First-principles data

At the PBEsol level, Ca2MgPdZn (space group Imm2, #44) shows a DOS within ~0.2 eV of E_F of 0.587 states/eV per atom.
According to r2SCAN, BaSb2 (space group P21/m) (+1.5% biaxial strain in the (001) plane) has a DOS within ~0.2 eV of E_F of 0.108 states/eV per atom, a total energy per atom referenced to zero strain of 2.966 meV atom⁻¹ and a half-trace of the in-plane stress tensor (compression negative) of 0.860 GPa.
At the PBE level, Pd2Ni2SiGe3 (space group Pm) (+2% biaxial strain in the (001) plane) shows a DOS within ~0.2 eV of E_F of 0.286 states/eV per atom.
According to PBE, In4GaN3As2 (space group R3m, #160) (at a pressure of 20 GPa) has a DOS within ~0.2 eV of E_F of 0.298 states/eV per atom.